First-principles data

HISS predicts that tetragonal MgSeO4 (magnesium selenate) (space group I-4, no. 82) has a frequency of the lowest Γ-point optical mode (negative values denote imaginary frequencies) of 87.86 cm-1. In experiments on CdGeP2 (I-42d), the formation enthalpy is -97.2 kJ/mol. LDA predicts that chalcopyrite CdGeP2 (space group I-42d) (remark: doubtful: it includes the strain energy of another functional's geometry) has a ΔH_f of -0.09 eV per atom. LDA gives hexagonal Pt2Si (diplatinum silicide) (space group P-62m, no. 189) a density of states N(E) averaged over approximately E_F ± 0.2 eV of 0.212 states/eV per atom. optPBE-vdW predicts that rhombohedral C1 Ga1 Mo2 (space group R3m, no. 160) has a density of states N(E) averaged over approximately E_F ± 0.2 eV of 0.559 states/eV per atom and a ⟨v_F⟩ of 4.275 10⁵ m/s. PBEsol gives trigonal Co9 Ta2 Ti1 (space group P-3m1, no. 164) (-3% biaxial strain in the (0001) plane) a frequency of the lowest Γ-point optical mode (negative values denote imaginary frequencies) of 110.8 cm-1. rVV10 gives triclinic Ca1 Cl2 I2 Pb1 (space group P-1, no. 2) a volumetric mass density of 4.420 g/cm3, a mean nearest-neighbor separation of 2.918 Å, an a of 6.991 Å, a lattice parameter b of 8.730 Å, a lattice parameter c of 8.813 Å and a mean distance between the calcium site and the 5 closest atoms of 2.916 Å. HSE06 gives NaMoAl2F6 (space group Fm-3m) (on the lattice of NaMoTl2F6) a computed E_gap of 2.24 eV. PBEsol gives orthorhombic Ba1 Cu2 Sb2 Sr1 (space group Imm2, no. 44) a density of states N(E) averaged over approximately E_F ± 0.4 eV of 0.227 states/eV per atom, a maximum phonon frequency at Γ (simulation cell) of 190.7 cm-1 and an E_mix (ref. BaCuSb and SrCuSb, both P63/mmc) of 7.820 meV atom⁻¹. LDA gives Ti3VC2Ga2 (space group P3m1) a volume per atom of 12.5 Å³ per atom. Experimentally, unstrained InSe (rhombohedral, R3m) has a smallest direct gap of 1.35 eV. HSE06+D3(BJ) predicts that γ-indium monoselenide (-3% biaxial strain in the (0001) plane, other dimensions held) has a computed direct band gap of 1.642 eV, an E_strain of 17.03 meV atom⁻¹ and an average in-plane stress (σ_xx + σ_yy)/2 (tensile > 0) of -3.483 GPa. AM05 predicts that Fe7Ga (space group I4/mmm) (+3% biaxial strain in the (110) plane) has a net magnetic moment μ of 2.09 μB per atom. SevenNet-l3i5 (machine-learned potential) predicts that cubic Ba2 O6 Sc1 Ti1 (space group Fm-3m, no. 225) has a bulk modulus of 142 GPa.